DFT results

With DFT-LDA, we obtain for a nanosheet of MoPtSe6V in Cm, #8 (layer count 1) a density of states within about 0.2 eV of the Fermi energy of 0.451 states/eV per atom.
Calculations on a thin (001)-oriented layer of Nb2Ru (thickness ~10 Å, Ta replacing the outermost Nb atoms) with HSE06 hybrid DFT yield a density of states within about 0.2 eV of the Fermi energy of 1.111 states/eV per atom.
With TM, we obtain for MgSnZr(0 0 1) in P4/nmm, #129 (7.8 Å thick film) (remark: doubtful: it includes the strain energy of another functional's geometry) a surface energy per unit area of 1.5 J/m^2.
Calculations on the (010) surface of TiV2C2 in Immm (6.0 Å film) with r2SCAN meta-GGA yield a mean nearest-neighbour (NN) spacing of 1.998 Å, a slab thickness between the outermost nuclei of 4.234 Å and a minimum nearest-neighbour distance of 1.922 Å.
Calculations on AuNbRh(1 1 0) in I4mm, #107 (11.9 Å thick film) with WC yield a density of states within about 0.2 eV of the Fermi energy of 0.654 states/eV per atom.
With DFT (PBEsol), we obtain for a neutral Ge vacancy (site 1 of 4) in SnGe4S2Te3 in Cm (30-atom cell) a calculated widest band gap in the vicinity of the Fermi level of 0.430 eV and a calculated HOMO-LUMO energy gap ΔEHL of 0.000 eV.
Calculations on the point defect Pt_{Pd} in orthorhombic PdSi (1 of 16 replaced) with DFT (PBEsol) yield a density of states within about 0.4 eV of the Fermi energy of 0.273 states/eV per atom.
Calculations on the point defect V_{N}^{×} (site 2 of 6) in HfN6Ti4Zr in P3m1, #156 (48 atoms per supercell) with r2SCAN meta-GGA yield an average nearest-neighbor outward relaxation at the defect site of 0.042 Å and a maximum host-atom displacement of 0.073 Å.
Calculations on the point defect Nb_{Zr} in Ca3Pd4Zr in P4/mmm, #123 (1 of 4 replaced) with HISS yield a density of states within about 0.4 eV of the Fermi energy of 0.354 states/eV per atom.
Calculations on AgCuIn8Ni2(1 1 0) in P422, #89 (4.6 Å thick film) with r2SCAN meta-GGA (remark: doubtful) yield a density of states within about 0.2 eV of the Fermi energy of 0.587 states/eV per atom.
Calculations on Ag2SrZn2 in P4/nmm, #129 with PET-OMat-S (machine-learned potential) yield a shear modulus (VRH average) of 10.75 GPa, a Young's modulus (Voigt–Reuss–Hill average) of 30.06 GPa, a c11 of 64.87 GPa, a c12 of 34.29 GPa, a c13 of 46.30 GPa and a c33 of 60.89 GPa.
Calculations on the point defect Pt_{Si} in Nb3Si2 in P4/mbm, #127 (1 of 12 replaced) with DFT (PBEsol) yield a ΔE_sub of 0.2 eV.
With DFT-LDA, we obtain for the (100) surface of PtNiSi in P4/nmm (12.4 Å film) a WF of 5.2 eV.
With DFT (PBEsol), we obtain for CaIrSn(1 0 0) in P4/nmm, #129 (6.6 Å thick film) (remark: doubtful) a density of states within about 0.2 eV of the Fermi energy of 0.522 states/eV per atom.
Calculations on CdPb2Te3(0 0 1) in Immm, #71 (6.6 Å thick film) with r2SCAN meta-GGA yield a mean nearest-neighbour (NN) spacing of 3.060 Å, a slab thickness between the outermost nuclei of 4.304 Å and a minimum nearest-neighbour distance of 3.008 Å.
Calculations on GaAsS3Se in P1 with ωB97X yield a calculated widest band gap in the vicinity of the Fermi level of 7.666 eV and a calculated HOMO-LUMO energy gap ΔEHL of 7.666 eV.